Simulation summary

With DFT-HSE06, we obtain for barium strontium tin oxide (BaSrSnO4) [#63] an enthalpy of formation of -2.45 eV per atom.

Calculations on Sn_Al in intermetallic Pt2CuAl [#139] (sublattice concentration 1/8) with DFT-PBEsol yield a DOS within ~0.4 eV of EF of 0.255 states/eV per atom.

With r2SCAN+D3(BJ), we obtain for a neutral Se vacancy (site 3 of 5) in Hf4SnSe10 [C2/m] (30-atom cell, from the pure elements) a ΔEf of 3.18 eV.

With DFT-HSE06, we obtain for neutral Vac_Zr in zirconium titanium chromium nitride (Zr2Ti2CrN5) [#139] (supercell size: 50 atoms, reference: pure elements) (remark: doubtful: it includes the strain energy of another functional's geometry) a ΔEf of 3.34 eV.